DFT results

Within r2SCAN on r2SCAN+rVV10 geometries, a surface O atom (bonded to 2 Hf, and to Hf of the adsorbate; 0.9 Å below the adsorbate-free surface's top heavy atom) beside reacted HfCp(NMe2)3 (split into C9H17HfN2 (on O) and C2H7N (with H from the slab, with no bond to the surface)) on amorphous HfO₂ surface at a coverage of 6.7 OH per nm² (coverage 0.84 × 10¹⁴ cm⁻²) (remark: one small patch, and a learned potential made the glass; other products may be lower) is found to have an O Bader charge (ground state) of -1.32 e and a net Bader charge of the core-ionized oxygen atom, core-hole charge included of -0.80 e.
O interstitial at the (111) coherent twin boundary in Ru (Fm3̄m) was studied in r2SCAN meta-GGA, where its oxygen Bader net charge at the most energetically favourable site within the fault equals -0.99 e, its shortest interatomic distance from O at its lowest-energy position in the fault equals 1.914 Å, its QTAIM charge of O at a site remote from the fault equals -1.04 e, its O nearest-neighbour distance far from the fault plane equals 2.053 Å and its defect relaxation volume away from the fault, in the bulk-like region equals 8.6 Å^3.
A defect pair of a N dopant on an O site and a Ge dopant on an In site in bixbyite In₂O₃ (defect charge 0, at the In position coordinated by 6 oxygen atoms at 2.18 Å) was studied in r2SCAN meta-GGA, where its q_Bader(O) for one atom 4.9 Å from the defect center equals -1.29 e.
Within r2SCAN meta-GGA, a defect pair of the F interstitial and a W dopant on an In site in InGaZnO₄ (P2/m) (Ga and Zn ordered in rows, charge +2, on the In site with 6 O at 2.17 to 2.23 Å, atom: O with 1 W at 1.75 Å, 1 Zn at 2.08 Å and 1 F at 2.24 Å, 1.8 Å from the defect) is found to have a net Bader charge on O in the ground state of -1.01 e and a Δq_Bader(O) relative to the pristine bulk of 0.27 e.
Within r2SCAN on r2SCAN+rVV10 geometries, an O atom (bonded to Mo) of intact adsorbed MoO2Cl2 on F/Si(100)-(2×1) (1 ML, one F per dimer atom) (coverage 0.85 × 10¹⁴ cm⁻²) (remark: a bond of the surface opens; less sure, as electrons probably drifted into a level that the hole pulls down) is found to have a net Bader charge of the core-ionized oxygen atom, core-hole charge included of -0.49 e and a number of electrons gained by the adsorbate on core-hole formation from Bader analysis, which overestimates the charge transfer of 0.45.
Within r2SCAN meta-GGA, the O interstitial in TiAl₃ (I4/mmm) (lowest-energy site, O coordinated by 3 Al and 2 Ti) is found to have a partial charge on oxygen from Bader analysis of -1.78 e and a QTAIM atomic basin volume of O of 11.6 Å^3.
Within r2SCAN on r2SCAN+rVV10 geometries, a surface O atom (bonded to Si, and to Mo of the adsorbate; 0.1 Å above the adsorbate-free surface's top heavy atom) beside the adsorbed product of the step O-MoOCl3* + H2S → O-MoOCl2(SH)* + HCl (earlier: MoOCl4 binds at O-H and loses Cl as HCl) on α-cristobalite SiO2(101) with 4.9 single silanols per nm² (coverage 0.61 per nm²) (remark: the product may have lower forms) is found to have an O Bader charge (ground state) of -1.25 e.
Within r2SCAN on r2SCAN+rVV10 geometries, a surface O atom (bonded to H and 2 Zn; donating an H bond to F; 0.2 Å above the adsorbate-free surface's top heavy atom) beside reacted HF (split into F (on Zn) and H (on O)) on hydroxylated w-ZnO(0001) with a bridging OH coverage of 5.6 nm⁻² (coverage 0.92 × 10¹⁴ cm⁻²) (remark: the slab has an unscreened polarization field; other products may be lower) is found to have an O Bader charge (ground state) of -1.31 e and a net Bader charge of the core-ionized oxygen atom, core-hole charge included of -0.81 e.
An O atom (bonded to 2 Ta at 1.84 to 2.01 Å with an angle of 163°; 4.3 Å into the amorphous Ta2O5 from the electrode's outer plane) in a stack of metal-insulator-metal stack (amorphous Ta₂O₅, TiN(001) electrodes) was studied in r2SCAN meta-GGA (remark: one small model of the interface), where its O Bader charge (ground state) equals -1.18 e.
Within r2SCAN on r2SCAN+rVV10 geometries, an O atom (bonded to C and Pt; one of 4 alike) of gaseous bis(acetylacetonato)platinum (Pt(acac)2) (isolated gas-phase molecule) is found to have an O Bader charge (ground state) of -1.09 e and a net Bader charge of the core-ionized oxygen atom, core-hole charge included of -0.68 e.
Within r2SCAN meta-GGA, interstitial O in cubic Y₂O₃ (Ia3̄) (defect charge of 0) is found to have a q_Bader(O) for one atom 4.3 Å from the defect center of -1.46 e and a q_Bader(Y) for one atom 4.8 Å from the defect center of 2.19 e.
Within r2SCAN on r2SCAN+rVV10 geometries, a surface O atom (bonded to Al, and to Mo of the adsorbate; 0.6 Å above the adsorbate-free surface's top heavy atom) beside the adsorbed product of the step O-MoF5* + H2O → O-MoF4(OH)* + HF (earlier: MoF6 binds at O-H and loses F as HF) on hydroxyl-terminated α-Al₂O₃(0001) at a bridging OH coverage of 15.3 nm⁻² (coverage 0.73 × 10¹⁴ cm⁻²) (remark: the product may have lower forms) is found to have an O Bader charge (ground state) of -1.00 e.
Within r2SCAN meta-GGA, a Zr dopant on a Mg site in MgO (charge +2, atom: O with 1 Zr at 2.09 Å and 5 Mg at 2.16 to 2.17 Å, 2.1 Å from the defect) is found to have a net Bader charge on O in the ground state of -1.56 e and a Δq_Bader(O) relative to the pristine bulk of 0.11 e.
Within r2SCAN meta-GGA, an excess oxygen atom in a-Ta₅₀Si₂₀N₃₀ (in one cell, at the highest saddle of the easiest endless path, with nearby atoms Si 1.75, Ta 2.05, Ta 2.19, Ta 2.21 Å away) (remark: a learned potential made the glass) is found to have an O net atomic charge (Bader partitioning) of -1.48 e, an approx. partial volume V_O of 6.5 Å^3 and a displacement of the most displaced host atom (Si) of 0.37 Å.
Within r2SCAN on r2SCAN+rVV10 geometries, an O atom (bonded to C; accepting an H bond from O) of intact adsorbed acetylacetone (enol) on Ir(111) with a quarter monolayer of O adsorbed at fcc hollows in a (2×2) pattern (coverage 0.98 × 10¹⁴ cm⁻²) (remark: a bond of the surface opens) is found to have an O Bader charge (ground state) of -1.17 e, a net Bader charge of the core-ionized oxygen atom, core-hole charge included of -0.73 e and a number of electrons gained by the adsorbate on core-hole formation from Bader analysis, which overestimates the charge transfer of 0.65.
Within r2SCAN on r2SCAN+rVV10 geometries, an O atom (in C5HF6O2; bonded to C, and to Zr of the surface; one of 2 alike) of reacted hexafluoroacetylacetone (enol) (split into C5HF6O2 (on Zr) and H (on O)) on hydroxylated monoclinic ZrO2(-111), with 4.5 bridging OH per nm² (coverage 0.75 per nm²) (remark: other products may be lower; less sure, as electrons probably drifted into a level that the hole pulls down) is found to have a net Bader charge of the core-ionized oxygen atom, core-hole charge included of -0.73 e and a number of electrons gained by the adsorbate on core-hole formation from Bader analysis, which overestimates the charge transfer of 0.18.